DFT results

Crystal; Symmetry; Method; Remark; Result
FeSc3O6; R-3; DFT-r2SCAN; the magnetic order is undecided; magnetization M 0.00 μB per atom
Fe2Al(010) surface; C2/m; DFT-r2SCAN; -; work function 4.73 eV